When BaGeF2I2 (R-3m) is calculated with LDA (remark: doubtful: it includes the strain energy of another functional's geometry), the heat of formation is -1.8 eV atom⁻¹.
We ran MACE-MPA-0+D3(BJ) (machine-learned potential) on SiZrO4 (R-3m) and found that its heat of formation is -2.7 eV atom⁻¹. Experimentally, SiZrO4 (phase not stated) has a formation enthalpy of -2033 kJ/mol (298 K).
When Sr3Hf3Al2C2 (P-4m2) is calculated with PBE, the heat of formation is 0.1 eV atom⁻¹.
When scheelite SrWO4 (I41/a) is calculated with MS2 (remark: doubtful: it includes the strain energy of another functional's geometry), the heat of formation is -2.7 eV atom⁻¹. When it is measured, the formation enthalpy is -1639.7 kJ/mol (tetragonal, 298 K).
When Cd3ZnS3Se (R3m) is calculated with revTPSS (remark: doubtful: it includes the strain energy of another functional's geometry), the heat of formation is -0.6 eV atom⁻¹.
We ran WC on MgGeN2 (P3m1) and found that its heat of formation is -0.4 eV atom⁻¹.
When Au6InSn (P4/mmm) is calculated with PBEsol, the heat of formation is -0.1 eV atom⁻¹.
We ran rSCAN on CaLa2FeO6 (R-3) (remark: doubtful: it includes the strain energy of another functional's geometry) and found that its heat of formation is -2.9 eV atom⁻¹.
When Mg3AlGaO6 (R3m) is calculated with r2SCAN (remark: doubtful: it includes the strain energy of another functional's geometry), the heat of formation is -2.8 eV atom⁻¹.
When Cd2AsBr (P3m1) is calculated with PBE+D3(BJ), the heat of formation is -0.3 eV atom⁻¹.
When Ga3PAsSb (Cm) is calculated with PET-OMat-S (machine-learned potential), the heat of formation is -0.3 eV atom⁻¹.
When ordered Ta0.5Nb0.5N (P-6m2) is calculated with PBEsol, the heat of formation is -1.3 eV atom⁻¹.
We ran r2SCAN on Ge2SnSiO8 (Pmmm) and found that its heat of formation is -2.0 eV atom⁻¹.
We ran LDA on FeRhPtAl (Pmmm) (remark: doubtful: it includes the strain energy of another functional's geometry) and found that its heat of formation is -0.5 eV atom⁻¹.
When Pb2ZrTiO6 (P4mm) is calculated with PW91 (remark: doubtful: it includes the strain energy of another functional's geometry), the heat of formation is -2.4 eV atom⁻¹.
We ran revTPSS on Nb2SnS (Imm2) (remark: doubtful: it includes the strain energy of another functional's geometry) and found that its heat of formation is -0.5 eV atom⁻¹.
We ran LDA on NbPt2S6 (C2/m) (remark: doubtful: it includes the strain energy of another functional's geometry) and found that its heat of formation is -0.6 eV atom⁻¹.
When K3Au3Bi2 (P-6m2) is calculated with PBE+rVV10L (remark: doubtful: it includes the strain energy of another functional's geometry), the heat of formation is 0.0 eV atom⁻¹.
We ran SCAN on alpha-quartz GeO2 (P3221) and found that its heat of formation is -1.8 eV atom⁻¹. Experimentally, GeO2 (P3221) has a formation enthalpy of -537.6 kJ/mol (hexagonal).
When Pb3ZrNb2O9 (Cm) is calculated with PBE (remark: doubtful: it includes the strain energy of another functional's geometry), the heat of formation is -2.3 eV atom⁻¹.
We ran PBE on LaYO3 (P3m1) and found that its heat of formation is -3.5 eV atom⁻¹.
We ran PBE on ordered Sn0.125Si0.875C (R3m) and found that its heat of formation is -0.1 eV atom⁻¹.
We ran r2SCAN on ordered Hf0.25Zr0.75O2 (C2/m) and found that its heat of formation is -3.8 eV atom⁻¹.
When Ta2NbN3 (P-62m) is calculated with revPBE, the heat of formation is -1.2 eV atom⁻¹.
When Na6CTe (P-6m2) is calculated with PBE (remark: doubtful: it includes the strain energy of another functional's geometry), the heat of formation is 0.2 eV atom⁻¹.
When Zn3SSeTe (P3m1) is calculated with PET-OMat-S (machine-learned potential), the heat of formation is -0.6 eV atom⁻¹.
When NbTiReWS8 (Pmm2) is calculated with r²SCAN+D3(BJ), the heat of formation is -1.0 eV atom⁻¹.
When Re2MoO9 (Cmmm) is calculated with TPSS (remark: doubtful: it includes the strain energy of another functional's geometry), the heat of formation is -1.6 eV atom⁻¹.
We ran PBE on Pb2NbTiO6 (P4mm) and found that its heat of formation is -2.1 eV atom⁻¹.
We ran PET-OMat-S (machine-learned potential) on ordered ZnSe0.5Te0.5 (P3m1) and found that its heat of formation is -0.6 eV atom⁻¹.
When Ca2InSb (Amm2) is calculated with LDA, the heat of formation is -0.8 eV atom⁻¹.
We ran LDA on InGaAlP3 (P3m1) (remark: doubtful: it includes the strain energy of another functional's geometry) and found that its heat of formation is -0.4 eV atom⁻¹.